{"compound": "InGaSe2", "space_group": "P-3m1", "method": "MACE-MPA-0+D3(BJ) (machine-learned potential)", "E_f [eV/atom]": -0.53}
{"compound": "IrSi₂Ti", "space_group": "P2₁/m", "method": "r2SCAN", "remark": "doubtful: it includes the strain energy of another functional's geometry", "E_f [eV/atom]": -0.63}
{"compound": "ordered SnS₀.₅Se₁.₅", "space_group": "P2₁/m", "system": "sheet, layer number N = 1", "method": "PET-OMAD-S+D3(BJ) (machine-learned potential)", "E_f [eV/atom]": -0.28}
{"compound": "AlGa₃In₂O₁₂Y₂", "space_group": "R3", "method": "SevenNet-l3i5+D3(BJ) (machine-learned potential)", "E_f [eV/atom]": -2.33}
{"compound": "TiNiSi", "space_group": "F-43m", "method": "PET-OMat-S (machine-learned potential)", "E_f [eV/atom]": -0.75}
{"compound": "InSb-I", "method": "SevenNet-0 (machine-learned potential)", "E_f [eV/atom]": -0.12, "experiment": "formation enthalpy = -30.5 kJ/mol (298.15 K)"}
{"compound": "B1 CTa", "method": "PBEsol", "E_f [eV/atom]": -0.68, "experiment": "formation enthalpy = -142.7 kJ/mol (298.15 K)"}
{"compound": "In₅Sb₃", "space_group": "I4/mmm", "method": "PBE", "E_f [eV/atom]": 0.06}
{"compound": "GeMg₂N₄Sn", "space_group": "Pc", "method": "LDA", "remark": "doubtful: it includes the strain energy of another functional's geometry", "E_f [eV/atom]": -0.77}
{"compound": "Ag3In", "space_group": "C2/m", "method": "PBE", "E_f [eV/atom]": -0.01}
{"compound": "beta-InSe", "system": "sheet, layer number N = 1", "method": "r2SCAN+D3(BJ)-ATM+SOC", "E_f [eV/atom]": -0.62}
{"compound": "As₂FeNiRb", "space_group": "I-4m2", "method": "PBE", "E_f [eV/atom]": -0.34}
{"compound": "IrNiRuSi₆", "space_group": "Imm2", "method": "PBE", "remark": "doubtful: it includes the strain energy of another functional's geometry", "E_f [eV/atom]": -0.36}
{"compound": "ordered CaSn₀.₅Ge₀.₅", "space_group": "Amm2", "method": "PBEsol+D3", "remark": "doubtful: it includes the strain energy of another functional's geometry", "E_f [eV/atom]": -0.70}
{"compound": "S₄SnZr", "space_group": "C2/m", "method": "LDA", "remark": "doubtful: it includes the strain energy of another functional's geometry", "E_f [eV/atom]": -1.11}
{"compound": "ordered Mg₀.₂₅Zn₀.₇₅O", "space_group": "Cm", "method": "MACE-MPA-0+D3(BJ) (machine-learned potential)", "E_f [eV/atom]": -1.89}
{"compound": "NbTe₄W", "space_group": "Cm", "method": "LDA", "E_f [eV/atom]": -0.21}
{"compound": "MoN₂Ta", "space_group": "P-3m1", "method": "PET-MAD-S 1.6 (machine-learned potential)", "E_f [eV/atom]": -0.80}
{"compound": "AgFe₃", "space_group": "Pm-3m", "method": "r2SCAN", "remark": "doubtful: it includes the strain energy of another functional's geometry", "E_f [eV/atom]": 0.35}
{"compound": "C₃NbTa₂", "space_group": "P-3m1", "method": "PET-MAD-S 1.6 (machine-learned potential)", "E_f [eV/atom]": -0.72}
{"compound": "Au₃K₂", "space_group": "Immm", "method": "optB86b-vdW", "remark": "doubtful: it includes the strain energy of another functional's geometry", "E_f [eV/atom]": -0.32}
{"compound": "fluorite-type NiSi₂", "method": "LDA", "remark": "doubtful: it includes the strain energy of another functional's geometry", "E_f [eV/atom]": -0.43, "experiment": "formation enthalpy = -0.299 eV/atom (CaF2 type)"}
{"compound": "Ni2TaCo6Al3", "space_group": "Pmm2", "method": "LDA", "remark": "doubtful: it includes the strain energy of another functional's geometry", "E_f [eV/atom]": -0.31}
{"compound": "Hg5S4Te", "space_group": "I-4m2", "method": "PBEsol", "E_f [eV/atom]": -0.15}
{"compound": "NbS₆Se₂Ta₂W", "space_group": "Pm", "method": "LDA", "remark": "doubtful: it includes the strain energy of another functional's geometry", "E_f [eV/atom]": -1.08}
{"compound": "rock-salt PSn", "space_group": "Fm-3m", "method": "revPBE", "remark": "doubtful: it includes the strain energy of another functional's geometry", "E_f [eV/atom]": 0.01}
{"compound": "Al₅AsPSb₃", "space_group": "P1", "method": "r2SCAN", "remark": "doubtful: it includes the strain energy of another functional's geometry", "E_f [eV/atom]": -0.40}
{"compound": "BiSbTe3", "space_group": "R3m", "system": "sheet, 1 layer", "method": "PET-OMAD-S+D3(BJ) (machine-learned potential)", "E_f [eV/atom]": -0.02}
{"compound": "AlAs₆Ga₂In₃", "space_group": "P1", "method": "r2SCAN", "E_f [eV/atom]": -0.44}
{"compound": "TaMoSe4", "space_group": "Cm", "method": "LDA", "remark": "doubtful: it includes the strain energy of another functional's geometry", "E_f [eV/atom]": -0.78}
{"compound": "ordered InSb₀.₂₅P₀.₇₅", "space_group": "P-43m", "method": "PBE+D3", "E_f [eV/atom]": -0.18}
{"compound": "Ga5AlSbAs5", "space_group": "P2", "method": "PBE", "E_f [eV/atom]": -0.32}